Compound; Symmetry; Case; Functional; Remark; Result
half-Heusler PbNiTi; -; -; PBEsol; -; bulk modulus 126 GPa
SnAl4Co5; P4/mmm, no. 123; -; HISS; -; calculated band gap 0.00 eV
Cu2SrO3; Pmmn, no. 59; -; PET-MAD-S 1.6 (machine-learned potential); -; volume 13.2 Å³/atom
CdAuKS2; P2/c, no. 13; -; PBEsol+D3(BJ); -; calculated band gap 1.92 eV
CdSn4S5; I4/mmm; -; r2SCAN; -; "density 5.001 g/cm³; mean distance to the nearest neighbour 2.623 Å; lattice constant a 4.094 Å; lattice constant c 29.62 Å; mean distance from the S site to its 6 nearest neighbours 2.919 Å"
SmLiSe2; R-3m, no. 166; -; r2SCAN; -; "density of states within about 0.2 eV of the Fermi level 0.582 states/eV per atom; mean Fermi velocity 1.198 10⁵ m/s; spin polarisation near the Fermi level 97.40 %; largest spin moment on one atom 5.034 μB"
CuPd2Hf; I4/mmm, no. 139; -; r2SCAN; -; volume 15.2 Å³/atom
In2TlCsICl3; P1, no. 1; P1-ordered, unlike-pair fraction 45%; LDA; doubtful: it includes the strain energy of another functional's geometry; formation energy -1.12 eV/atom
As2NbTe3; P-3m1, no. 164; -; r2SCAN+rVV10; -; formation energy 0.16 eV/atom
NbNi7; P-6m2; -; AM05; -; calculated band gap 0.00 eV
SnFeLaBaO6; Pc, no. 7; -; HSE06; not the ground state; mean distance from the Ba site to its 8 nearest neighbours 2.780 Å
Bi2SnCd; Fm-3m, no. 225; at 6 GPa; HSE06; -; "density of states within about 0.2 eV of the Fermi level 0.494 states/eV per atom; mean Fermi velocity 10.05 10⁵ m/s"